First-principles data

Crystal, Case, Functional, Remark, Initial-state Zn 1s binding-energy shift (relative to its element's mean in the defect-free film) [eV], Initial-state Zn 1s binding-energy shift (relative to the same atom without the defect) [eV]
InGaZnO4 in the amorphous state, "Zn atom (bonded to 5 O; 2.74 Å from the defect) at interstitial H (charge +1; as a hydroxyl; nearest metals Ga at 2.3 Å, Zn at 2.5 Å, Zn at 2.5 Å, In at 2.6 Å and Zn at 2.7 Å)", r2SCAN, "not checked against measurements; a learned potential made the glass; without the cell's charged background, about 0.2 eV higher per unit of positive charge; with the core hole its sign may differ", 0.23, 0.26